At the HSE06 level, Pu(HF$_2$)F$_3$ (C2/c) shows a calculated VBM–CBM gap of 3.92 eV.